Within PBEsol+U+V (U and V by linear response), La2CuFeO6 (P21/c) (element: Cu) is found to have a maximum local magnetic moment (PBEsol+U+V) of 3.78 μ_B.
Within PBEsol+U+V (U and V by linear response), rubidium ferrite (P2₁2₁2₁) (element: Fe) is found to have a maximum local magnetic moment (PBEsol+U+V) of 3.58 μ_B.
Na₂O₆RuTa (P2₁/c) (element: Ru) was studied in PBEsol+U+V (U and V by linear response), where its maximum local magnetic moment (PBEsol+U+V) equals 1.49 μ_B.
Within PBEsol+U+V (U and V by linear response), MnPtO4 (I41md) (element: Mn) is found to have a maximum local magnetic moment (PBEsol+U+V) of 2.72 μ_B.
Within PBEsol+U+V (U and V by linear response), BaFe(SO4)2 (C2/m) is found to have a maximum local magnetic moment (PBEsol+U+V) of 3.44 μ_B.
F₆FeLi (R3̄) (element: Fe) was studied in PBEsol+U+V (U and V by linear response), where its maximum local magnetic moment (PBEsol+U+V) equals 2.40 μ_B.
Within PBEsol+U+V (U and V by linear response), As₂CrO₇ (P1) (element: Cr) is found to have a maximum local magnetic moment (PBEsol+U+V) of 1.77 μ_B.
O3-NaCrO2 (R-3m) (element: Cr) was studied in PBEsol+U+V (U and V by linear response), where its maximum local magnetic moment (PBEsol+U+V) equals 2.51 μ_B.
Ba₂CoF₆ (Fm3̄m) was studied in PBEsol+U+V (U and V by linear response), where its maximum local magnetic moment (PBEsol+U+V) equals 2.56 μ_B.
Cu₃O₄Rb (P4/mmm) (element: Cu) was studied in PBEsol+U+V (U and V by linear response), where its maximum local magnetic moment (PBEsol+U+V) equals 0.66 μ_B.
Within PBEsol+U+V (U and V by linear response), MnWCl5 (P-6) (element: W) is found to have a maximum local magnetic moment (PBEsol+U+V) of 4.35 μ_B.
Fe₃O₆Rb (P6₃/m) (element: Fe) was studied in PBEsol+U+V (U and V by linear response), where its maximum local magnetic moment (PBEsol+U+V) equals 3.86 μ_B.
Br₄MoTl₂ (P4/mmm) (element: Mo) was studied in PBEsol+U+V (U and V by linear response), where its maximum local magnetic moment (PBEsol+U+V) equals 2.88 μ_B.
Within PBEsol+U+V (U and V by linear response), Cs2Co2O5 (C2/c) (element: Co) is found to have a maximum local magnetic moment (PBEsol+U+V) of 2.71 μ_B.
Within PBEsol+U+V (U and V by linear response), F₅Li₂Ni (C2/m) (element: Ni) is found to have a maximum local magnetic moment (PBEsol+U+V) of 0.87 μ_B.
tungsten(III) chloride (R3̄) (element: W) was studied in PBEsol+U+V (U and V by linear response), where its maximum local magnetic moment (PBEsol+U+V) equals 1.85 μ_B.
Within PBEsol+U+V (U and V by linear response), CsFe(SO4)2 (P-3) (element: Fe) is found to have a maximum local magnetic moment (PBEsol+U+V) of 4.01 μ_B.
Mo₃O₆V (R3) (element: Mo) was studied in PBEsol+U+V (U and V by linear response), where its maximum local magnetic moment (PBEsol+U+V) equals 1.70 μ_B.
Li3Co2(PO4)(P2O7) (P1) (element: Co) was studied in PBEsol+U+V (U and V by linear response), where its maximum local magnetic moment (PBEsol+U+V) equals 2.66 μ_B.
Within PBEsol+U+V (U and V by linear response), PbFe2O4 (Ama2) (element: Fe) is found to have a maximum local magnetic moment (PBEsol+U+V) of 3.61 μ_B.
MnAl2O4 spinel (Fd-3m) was studied in PBEsol+U+V (U and V by linear response), where its maximum local magnetic moment (PBEsol+U+V) equals 4.02 μ_B.
Within PBEsol+U+V (U and V by linear response), Cl₆CrMn (C2) (element: Mn) is found to have a maximum local magnetic moment (PBEsol+U+V) of 4.02 μ_B.
Within PBEsol+U+V (U and V by linear response), BaFe₄MnO₈ (P3̄1m) (element: Fe) is found to have a maximum local magnetic moment (PBEsol+U+V) of 4.27 μ_B.
Cl₄CrSr (I4/mcm) (element: Cr) was studied in PBEsol+U+V (U and V by linear response), where its maximum local magnetic moment (PBEsol+U+V) equals 3.47 μ_B.